First-principles data

Crystal  Symmetry  Functional  Reuss bulk modulus at 300 K by PBEsol [GPa]
Mg2Ir5B2As  P4/mbm  PBEsol, Reuss's bound at 300 K  221.3
Zr3C2  Fddd  PBEsol, Reuss's bound at 300 K  160.8
Ca3Ag3TlP2  P-62m  PBEsol, Reuss's bound at 300 K  64
Ca3LuPd4  Im-3m  PBEsol, Reuss's bound at 300 K  69.6
ZrNb2GeC2  P63/mmc  PBEsol, Reuss's bound at 300 K  208.4
CsCl-type TmCd  Pm-3m  PBEsol, Reuss's bound at 300 K  66
LuMn2B6  Immm  PBEsol, Reuss's bound at 300 K  230.8
PmErCl6  P-6  PBEsol, Reuss's bound at 300 K  33
SrRu4As12  Im-3  PBEsol, Reuss's bound at 300 K  129
NaTi3N4  C2/m  PBEsol, Reuss's bound at 300 K  199
DyRhBi  Pnma  PBEsol, Reuss's bound at 300 K  101.8
ScNb4GaSi3  P-1  PBEsol, Reuss's bound at 300 K  166
Hf5Si3C  P63/mcm  PBEsol, Reuss's bound at 300 K  156
Y2PaC2H3  R-3m  PBEsol, Reuss's bound at 300 K  134
PaBO4  I41/amd  PBEsol, Reuss's bound at 300 K  204
NaSbTe2  R-3m  PBEsol, Reuss's bound at 300 K  28
Er2CBi  P63/mmc  PBEsol, Reuss's bound at 300 K  84.9
Hf7Al6  R-3m  PBEsol, Reuss's bound at 300 K  116.3
La4Pb3  I-43d  PBEsol, Reuss's bound at 300 K  46.9
PuCr2B6  Immm  PBEsol, Reuss's bound at 300 K  241.7
C15 NbBe2  -  PBEsol, Reuss's bound at 300 K  156
DyMgIn  P-62m  PBEsol, Reuss's bound at 300 K  56.7
BaOsPF  P4/nmm  PBEsol, Reuss's bound at 300 K  87
CsCl-type LuPd  Pm-3m  PBEsol, Reuss's bound at 300 K  107.4